Calculated properties

* BiSrSb2 (space group P4/mmm): r2SCAN+rVV10 interband ε2 (3 eV) 6.6, interband ε2 (5 eV) 4.5
* WIr2 (space group Cmcm): DFT (r2SCAN) interband ε2 (3 eV) 29, interband ε2 (5 eV) 14
* NbTa3Se2 (space group P4mm): r2SCAN+rVV10 interband ε2 (0.5 eV) 62, interband ε2 (0.75 eV) 33, interband ε2 (1 eV) 34, interband ε2 (1.25 eV) 46, interband ε2 (1.5 eV) 27, interband ε2 (2 eV) 15
* PtPd6Ge2 (space group R-3m): DFT (r2SCAN) interband ε2 (3 eV) 11, interband ε2 (5 eV) 6.1